{"formula": "Gd3RbK2S6", "sg": "No. 12", "xc": "SevenNet-l3i5 (machine-learned potential)", "VRH shear modulus G [GPa]": 24.09, "Hill Young's modulus E_H [GPa]": 60.57, "Voigt-Reuss-Hill Poisson ratio ν_VRH": 0.257, "longitudinal sound velocity v_l (polycrystalline) [km/s]": 4.200, "polycrystalline transverse sound velocity [km/s]": 2.401, "Debye temperature from elastic constants [K]": 263.4}
{"formula": "ZnSbInS4", "sg": "Imma", "xc": "DFT (PBEsol)", "VRH shear modulus G [GPa]": 23.85, "Hill Young's modulus E_H [GPa]": 64.37, "Voigt-Reuss-Hill Poisson ratio ν_VRH": 0.350, "longitudinal sound velocity v_l (polycrystalline) [km/s]": 4.734, "polycrystalline transverse sound velocity [km/s]": 2.276}